Formula	System	Functional	Remark	Result
bare monoclinic ZrO2(-111)	reaction Ti(OiPr)4 → Ti(OiPr)3* + OiPr* (dissociative adsorption), 1.33 nm² cell	r2SCAN+rVV10	-	highest occupied level of the slab relative to the vacuum level before the reaction -6.88 eV; vacuum-referenced LUMO level of the slab prior to the reaction -2.72 eV; Δμz (outward), adsorbed-product state minus pre-step surface 0.65 e Å
individual cobalt adatom on a two-monolayer pseudomorphic silver film on Mo(110)	-	r2SCAN+rVV10	a lower site may have been missed; the added element's arrangement is assumed	exchange-reaction energy with a surface atom -0.456 eV